Simulation summary

With HISS, we obtain for the (010) surface of IrP2 in P21/c (5.8 Å film) an ionization energy of 5.84 eV.

Calculations on the (010) surface of CsAsH2 in Cm (11.9 Å film) with SCAN+rVV10 yield an ionization energy of 3.61 eV.

With WC, we obtain for a (100)-oriented orthorhombic ordered PbS₀.₇₅Se₀.₂₅ surface in Pmmn, #59 (film 4.2 angstroms in thickness) an ionization energy of 4.60 eV.

With TASK, we obtain for a (001)-oriented monoclinic ordered Sn₀.₅Ge₀.₂₅Si₀.₂₅ surface in P2₁/m, #11 (7.0-Å-thick slab passivated with hydrogen) an ionization energy of 4.77 eV.

Calculations on a two-dimensional crystal of rhombohedral CdCl₂ in R-3m, #166 (thickness of 3 layers) with r2SCAN yield an ionization energy of 8.34 eV.

With LDA, we obtain for a (11-20)-oriented trigonal CdZn₂Se₃ surface in P3m1, #156 (film 4.1 angstroms in thickness) an ionization energy of 6.04 eV.

With HLE17, we obtain for a (110)-oriented orthorhombic ordered Cd₀.₇₅Hg₀.₂₅Se surface in Pmc2₁, #26 (film 11.3 angstroms in thickness) an ionization energy of 7.11 eV.

Calculations on a (010)-oriented monoclinic Ba₂AuN₂ surface in C2/c, #15 (film 8.5 angstroms in thickness) with r2SCAN+D4 yield an ionization energy of 1.78 eV.